{"compound": "self-trapped holes (a peroxide at charge +2) in amorphous InGaZnO4 of low density (5.24 g/cm³)", "system": "on atoms within a few Å of an O site at the top of the valence band, originally bonded to Ga at 1.88 Å, Zn at 1.90 Å, In at 2.06 Å", "method": "HSE06 (relaxed in HSE06)", "remark": "a learned potential made the glass; not checked against measurements, and a related check on crystals missed; one site in one model", "effective correlation energy U [eV]": -0.31}
{"compound": "Si", "system": "vacancy–Ga complex (v_Si–Ga_Si), total spin moment of 1 μB in the 0 charge state and 2 μB in the -1 charge state", "method": "r2SCAN meta-GGA", "remark": "the spin is unsure; such values missed their lab check", "relaxation energy (charge 0, from the geometry of charge -1) [eV]": 0.08, "Huang Rhys factor (charge 0, from the geometry of charge -1)": 7.0, "effective phonon energy (charge 0, along the 0/-1 configuration coordinate) [meV]": 12, "relaxation energy (charge -1, from the geometry of charge 0) [eV]": 0.14, "Huang Rhys factor (charge -1, from the geometry of charge 0)": 9.8, "effective phonon energy (charge -1, along the 0/-1 configuration coordinate) [meV]": 14}
{"compound": "bare Si0.5Ge0.5(100), with buckled dimers (p(2×2))", "system": "B2H6 adsorbed, 1.22 nm² cell", "method": "optB88-vdW//r2SCAN+rVV10", "remark": "not checked against measurements; one random arrangement of the alloy", "molecular adsorption energy (negative if bound) [eV]": -0.41}
{"compound": "wurtzite-type AlN with gallium substituted on 16.7% and lutetium on 16.7% of the cation sites", "system": "no applied stress, one SQS realization with cell contents Al₃₂Ga₈Lu₈N₄₈", "method": "DFT (PBEsol)", "remark": "the same calculation in r2SCAN+rVV10 missed its lab check", "optical permittivity perpendicular to c": 5.26, "optical permittivity along c": 5.44}
{"compound": "the reaction CHCHCHCC* → C2H2* + CHCC* on Si-terminated NbSi2(10-12)", "method": "rev-vdW-DF2", "remark": "not checked against measurements; the surface itself rearranges", "reaction energy (each species adsorbed separately) [eV]": 0.37}
{"compound": "bare, unpassivated (100) TiN", "system": "surface Ti atom (bonded to H and 5 N; 0.1 Å below the adsorbate-free surface's top heavy atom) beside intact adsorbed SiH(NMe2)3, adsorption density 0.86 nm⁻²", "method": "RPBE ΔSCF on r2SCAN+rVV10 geometries", "remark": "its lab check passed, but had no case like this", "core-level Ti 2p3/2 binding-energy shift (relative to the substrate's own line) [eV]": 0.00}
{"compound": "amorphous In-Ga-Zn oxide (In:Ga:Zn = 2:3:1)", "system": "Zn atom (bonded to 4 O; 3.77 Å from the defect) at an O vacancy (charge 0; the missing O was bonded to 1 In and 3 Ga; nearest metals In at 1.8 Å, Ga at 2.0 Å, Ga at 2.3 Å, Ga at 2.3 Å and Zn at 3.5 Å)", "method": "r2SCAN meta-GGA", "remark": "not checked against measurements; a learned potential made the glass; with the core hole its sign may differ", "initial-state Zn 1s binding-energy shift (relative to its element's mean in the defect-free film) [eV]": 0.52, "initial-state Zn 1s binding-energy shift (relative to the same atom without the defect) [eV]": 0.13}
{"compound": "sinoite (Si₂N₂O)", "system": "vacancy–B complex (v_O–B_Si), charge 0, spin 1/2, about C1 symmetry, nucleus: N with 3 Si at 1.71 to 1.74 Å, 1.74 Å from the atom with the most spin", "method": "HSE06 hybrid DFT", "principal ¹⁴N hyperfine value (smallest in size) [MHz]": 27.2, "principal ¹⁴N hyperfine value (middle in size) [MHz]": 27.6, "principal ¹⁴N hyperfine value (largest in size) [MHz]": 37.3, "core-polarization part of the isotropic ¹⁴N hyperfine coupling [MHz]": -2.58}
{"compound": "perovskite phase of SrTiO₃", "system": "(001) epilayer with 0% biaxial strain, sp. gr. P1, pseudocubic a ≤ b", "method": "DFT-LDA", "remark": "not checked against measurements; functionals disagree on how polar it is; its symmetry isn't settled; omits the quantum motion that keeps real SrTiO3 non-polar", "mean polar displacement of Ti along a [Å]": 0.011, "mean polar displacement of Ti along b [Å]": 0.010, "mean polar displacement of Ti along c [Å]": 0.003}
{"compound": "Al7BN8", "space_group": "Cm", "system": "C on B's site, an ordered alloy", "method": "HSE06 hybrid DFT", "remark": "the host's gap may be too narrow; this method missed its lab check", "transition level above valence band (+1/0) [eV]": 3.13, "transition level below conduction band (+1/0) [eV]": 1.93, "transition level above valence band (0/-1) [eV]": 3.93, "transition level below conduction band (0/-1) [eV]": 1.13}
{"compound": "bare TiO₂ anatase (101)", "system": "ligand transfer O* + NbF5 → O-NbF4* + F*, which hands F to a top Ti atom (originally bonded to 5 O), surface area of 1.55 nm² per cell", "method": "r2SCAN+rVV10", "length of the new F-Ti bond in the product [Å]": 1.79, "length of the new Nb-O bond in the product [Å]": 1.78}
{"compound": "gas-phase reaction AlH2(CH2CHCH2) → AlH2 + CH2CHCH2", "method": "r2SCAN-D4//PBE0-D3(BJ)", "remark": "not checked against measurements", "reaction enthalpy at 298 K [kJ/mol]": 274.3}
{"compound": "AlN", "space_group": "No. 186", "system": "Al-site Mn at the (11-20) prism-plane stacking fault, shift vector 1/2[1-101], supercell charge -1", "method": "r2SCAN meta-GGA", "remark": "not checked against measurements", "segregation energy (on the site nearest the fault plane, negative if bound) [eV]": -0.341}
{"compound": "one added water molecule (whole or as two hydroxyls) in amorphous In-Ga oxide (In:Ga = 2:1)", "system": "at a site beside a void where it rests at charge 0 as two hydroxyls, with O bonded to Ga at 2.00 Å, In at 2.18 Å, In at 2.24 Å, and O bonded to In at 2.27 Å, In at 2.27 Å, In at 2.39 Å", "method": "r2SCAN meta-GGA", "remark": "a learned potential made the glass; not checked against measurements, and a related check on crystals missed; one site in one model", "energy as two hydroxyls less that as the whole molecule [eV]": -0.87}
{"compound": "reaction 31 NiCp(NO)(g) + 6 Si2Cl6(g) + 67/2 H2(g) → Ni31Si12(s) + 31 CpH(g) + 31 NO(g) + 36 HCl(g)", "method": "optB88-vdW//rev-vdW-DF2", "remark": "this method missed its lab check, putting depositions too far uphill", "electronic reaction energy [eV]": 38.41, "reaction free energy with each gas at 1 bar (200 °C) [eV]": 15.57, "reaction free energy with each gas at 1 bar (300 °C) [eV]": 10.74, "reaction free energy with each gas at 1 bar (400 °C) [eV]": 6.04}
{"compound": "gas-phase abstraction Ru(dmpd)2 + OH → Ru(CH3C(CH2)CHC(CH2)CH2)(dmpd) + H2O", "system": "dmpd: 2,4-dimethylpentadienyl", "method": "PBE0-D3(BJ)//ωB97X-D3(BJ)", "remark": "the same calculation in ωB97M-V missed its lab check on transition metals' reaction enthalpies", "reaction enthalpy at 298 K [kJ/mol]": -86.2}
{"compound": "NH₃ on NH-precovered Mo(110) (7.1 NH/nm²)", "system": "in-plane cell area 1.12 nm²", "method": "optB88-vdW//rev-vdW-DF2", "remark": "the same calculation in rev-vdW-DF2 missed its lab check on clean surfaces; the layer rearranges into a lower form than its reference; the search may have missed a lower arrangement of the layer", "adsorption energy (negative if bound) [eV]": -0.73, "change in adsorption energy from the clean surface (positive if weaker) [eV]": 0.39}
{"compound": "IrO₂", "space_group": "No. 136", "system": "Fᵢ migration", "method": "RPBE on rescaled r2SCAN geometries", "remark": "not checked against measurements", "migration barrier for diffusion in three dimensions (without zero-point energy) [eV]": 1.80, "migration barrier for diffusion in three dimensions (with zero-point energy from r2SCAN) [eV]": 1.79}
{"compound": "Cl loss from SiCl₃OCH(CH₂N(CH₃)₂)(CH₃)* to give SiCl₂OCH(CH₂N(CH₃)₂)(CH₃)* + Cl* on the Ni/Si-terminated (111) facet of NiSi", "method": "rev-vdW-DF2", "remark": "it probably has a faster way to split", "Si-Cl distance in the transition state (breaking bond) [Å]": 2.20, "magnitude of the transition state's imaginary frequency (rigid slab) [cm-1]": 120, "net Bader charge on the adsorbate in the transition state [e]": -0.30, "zero-point correction to the forward barrier [eV]": -0.03}
{"compound": "GeH₂I → GeHI + H (gas phase)", "method": "ωB97M-V//ωB97X-D3(BJ)", "remark": "not checked against measurements", "bond dissociation energy at 0 K [eV]": 1.90}
{"compound": "first transition state in the aqueous cleavage of the Si-N bond of Si(OH)2F-NHSiH3 (a cluster model of silicon nitride) by water", "system": "3 further explicit waters, in pure water, associative path; at this point: Si-O forms", "method": "ωB97M-V/SMD//B3LYP-D4", "Si-N Wiberg bond order (bond to the leaving group)": 0.76, "intrinsic atomic orbital charge on the central Si [e]": 1.90, "intrinsic atomic orbital charge on the leaving N [e]": -1.20, "Si-O Wiberg bond order (forming bond)": 0.22}
{"compound": "Hf in place of Zr at the 180° domain wall on (110) in polar orthorhombic (Pca21) Hf0.5Zr0.5O2", "system": "with the tetragonal pattern reversed and the polar layers in register, cations ordered in planes that alternate along c, charge 0, defect at (0.5, 0, 0.5) of the non-polar parent's cell, one defect per 74 Å² of wall", "method": "PBEsol on r2SCAN+rVV10 geometries", "remark": "not checked against measurements", "binding energy to the wall (positive if they attract) [eV]": 0.006, "size of its energy difference between the two domains [eV]": 0.000}
{"compound": "bulk Ge (Fd-3m) containing Sn_Ge defects at a site fraction of 1.56% (6.8×10²⁰ cm⁻³)", "system": "periodic charge-neutral doping, pristine r2SCAN lattice constants", "method": "r2SCAN meta-GGA", "remark": "not checked against measurements", "calculated change in the band gap from the dopants' lattice strain alone [eV]": -0.026}
{"compound": "SiO₂ (amorphous, 4.1 surface OH per nm²)", "system": "surface O atom (bonded to Si, and to Xe of the adsorbate; accepting an H bond from O; 0.7 Å below the adsorbate-free surface's top heavy atom) beside reacted XeF2 (split into FXe (on O) and F (on Si)), adsorption density 0.69 nm⁻²", "method": "PBEsol ΔSCF on r2SCAN+rVV10 geometries", "remark": "its lab check passed, but had no case like this; one small patch, and a learned potential made the glass; the surface is metastable, as it has a lower form; other products may be lower", "core-level O 1s binding energy (from the vacuum level of the adsorbate-free surface, calibrated to one measured line) [eV]": 537.42, "core-level O 1s binding-energy shift (relative to the substrate's own line) [eV]": -0.74}